[DFT (r2SCAN)] Mg₈AlO (No. 164): average volume per atom = 19.1 A^3/atom
[DFT (r2SCAN)] Ca2Mg(CO3)3 (Pnma): average volume per atom = 11.9 A^3/atom
[DFT (r2SCAN)] Heusler LiPd₂Ga: average volume per atom = 13.5 A^3/atom
[DFT (r2SCAN)] HfTaMo₂C₄ (No. 166): average volume per atom = 11.0 A^3/atom
[DFT (r2SCAN)] AlZr₈N₇ (No. 194): average volume per atom = 13.1 A^3/atom
[r2SCAN+U] Na2PbNiO4 (I212121): average volume per atom = 11.8 A^3/atom
[r2SCAN+rVV10] Rb₂AgAsSe₄ (No. 70): average volume per atom = 31.3 A^3/atom
[DFT (r2SCAN)] ZrNbB₂S (No. 156): average volume per atom = 12.5 A^3/atom